Computed values

| Compound | Case | Functional | Remark | net Ir GPC at 100 °C [atoms/nm²] | net Ir GPC at 200 °C [atoms/nm²] |
|---|---|---|---|---|---|
| thermal ALD of Ir on Ir(111) from Ir(EtCp)(chd), then N2O | doses: 10 Pa for 2 s then 100 Pa for 10 s, with 5 s purges, chd: 1,3-cyclohexadiene | a mean-field microkinetic model on r²SCAN+rVV10//rev-vdW-DF2 (worse than guessing on published processes) | this model missed its lab check; the model has no sink for the precursor's carbon, so any that stays limits growth; no growth of Ir, with solid C favoured; that may be false, as this functional puts deposition too far uphill | 0.00 | 0.00 |